With DFT (r2SCAN), we obtain for GaIr3U2 (P6_3/mmc) a maximum local magnetic moment of 1.67 μ_B, a saturation magnetization of 0.43 T, a modulus of the electron spin polarization P(EF) of 25 % and an energy by which FM order is favored over the best competing order of 11 meV per magnetic atom.

With DFT (r2SCAN), we obtain for Ni5Fe3 (Cmmm) a maximum local magnetic moment of 3.09 μ_B, a saturation magnetization of 1.64 T, a modulus of the electron spin polarization P(EF) of 51 % and an energy by which FM order is favored over the best competing order of 82 meV per magnetic atom.

Calculations on Ti6Rh7Al16 (Fm-3m) with DFT (r2SCAN) (remark: the magnetic order is undecided) yield a maximum local magnetic moment of 0.08 μ_B, a saturation magnetization of 0.02 T, a modulus of the electron spin polarization P(EF) of 8 % and an energy by which FM order is favored over the best competing order of 0.0 meV per magnetic atom.

Calculations on Magnéli phase tetravanadium heptoxide with DFT (r2SCAN) yield a maximum local magnetic moment of 1.29 μ_B, a saturation magnetization of 0.64 T and an energy by which FM order is favored over the best competing order of 28 meV per magnetic atom.

With DFT (r2SCAN), we obtain for Ti3NbMn3 (P-6m2) a maximum local magnetic moment of 2.77 μ_B, a saturation magnetization of 0.16 T, a modulus of the electron spin polarization P(EF) of 3 % and an energy by which FM order is favored over the best competing order of -174 meV per magnetic atom.

Calculations on Li2FeSiO4 (Pmn21) with DFT (r2SCAN) yield a maximum local magnetic moment of 3.26 μ_B, a saturation magnetization of 0.00 T and an energy by which FM order is favored over the best competing order of -7 meV per magnetic atom.

Calculations on Cr2P2O7 (chromium(II) diphosphate) (C2/m) with r2SCAN+U yield a maximum local magnetic moment of 3.12 μ_B, a saturation magnetization of 0.00 T and an energy by which FM order is favored over the best competing order of -7 meV per magnetic atom.

Calculations on Ni11Zn2O13 (Immm) with r2SCAN+U yield a maximum local magnetic moment of 1.67 μ_B, a saturation magnetization of 0.00 T and an energy by which FM order is favored over the best competing order of -95 meV per magnetic atom.